We ran DFT-LDA on an ultrathin sheet of aluminum oxide chloride (AlOCl) in Pmmn, No. 59 (1 ML) and found that its ionization potential is 8.01 eV.

When Ni2ZnGa(110) surface in P4/mmm, No. 123 (thickness t = 6.1 Å) is calculated with GGA-PBE, the work function Φ is 4.85 eV.